DFT results

Calculations on AgTeCl (space group C2/m) with r²SCAN+rVV10 yield a mean Bader basin volume (Ag) of 23.0 Å³, a mean Bader basin volume (Te) of 34.5 Å³ and a mean Bader basin volume (Cl) of 28.8 Å³.
With r²SCAN, we obtain for Zr2CaF10 (space group C2/c) a mean Bader basin volume (Ca) of 12.2 Å³, a mean Bader basin volume (Zr) of 9.7 Å³ and a mean Bader basin volume (F) of 15.5 Å³.
With r²SCAN, we obtain for Nb3Sb3O13 (space group Cm) a mean Bader basin volume (Nb) of 9.2 Å³, a mean Bader basin volume (Sb) of 17.3 Å³ and a mean Bader basin volume (O) of 15.1 Å³.
Calculations on GaNi3Ca2Si4 (space group P-4m2) with r²SCAN yield a mean Bader basin volume (Ca) of 12.4 Å³, a mean Bader basin volume (Ni) of 15.6 Å³, a mean Bader basin volume (Ga) of 15.6 Å³ and a mean Bader basin volume (Si) of 16.9 Å³.
With r²SCAN+rVV10, we obtain for Sr6Ge2NS (space group P21/c) a mean Bader basin volume (Sr) of 22.0 Å³, a mean Bader basin volume (Ge) of 56.0 Å³, a mean Bader basin volume (N) of 22.0 Å³ and a mean Bader basin volume (S) of 33.9 Å³.
With r²SCAN, we obtain for GaCu6Y2 (space group P-3m1) a mean Bader basin volume (Y) of 15.1 Å³, a mean Bader basin volume (Cu) of 15.5 Å³ and a mean Bader basin volume (Ga) of 18.6 Å³.
Calculations on ZnPd6Mn5 (space group Immm) with r²SCAN yield a mean Bader basin volume (Mn) of 11.4 Å³, a mean Bader basin volume (Pd) of 17.7 Å³ and a mean Bader basin volume (Zn) of 11.9 Å³.
With r²SCAN+rVV10, we obtain for C7H4AgNO2S2 (space group P2_1/c) a mean Bader basin volume (Ag) of 22.3 Å³, a mean Bader basin volume (C) of 10.2 Å³, a mean Bader basin volume (O) of 18.0 Å³, a mean Bader basin volume (N) of 13.1 Å³, a mean Bader basin volume (H) of 6.3 Å³ and a mean Bader basin volume (S) of 15.7 Å³.
With r²SCAN+rVV10, we obtain for C16H28CuN4O14 (space group P-1) a mean Bader basin volume (N) of 12.6 Å³, a mean Bader basin volume (H) of 3.3 Å³, a mean Bader basin volume (Cu) of 9.9 Å³, a mean Bader basin volume (C) of 7.9 Å³ and a mean Bader basin volume (O) of 17.6 Å³.
With r²SCAN, we obtain for FeV4Ge3 (space group I4/mcm) a mean Bader basin volume (V) of 11.2 Å³, a mean Bader basin volume (Fe) of 12.1 Å³ and a mean Bader basin volume (Ge) of 17.9 Å³.
With r²SCAN, we obtain for Ga3Ni2Sc2 (space group C2/m) a mean Bader basin volume (Sc) of 11.5 Å³, a mean Bader basin volume (Ni) of 16.9 Å³ and a mean Bader basin volume (Ga) of 17.3 Å³.
Calculations on Sn3CoSr (space group I4mm) with r²SCAN yield a mean Bader basin volume (Sr) of 19.7 Å³, a mean Bader basin volume (Co) of 17.4 Å³ and a mean Bader basin volume (Sn) of 28.0 Å³.